Calculated properties

Compound & Symmetry & Theory & Minimum vertical QP gap in eigenvalue-only self-consistent GW with fixed W (evGW0) [eV] \\
\hline
Cs$_{2}$AgAlC$_{6}$ & Imm2 & evGW0 from PBE & 5.68 \\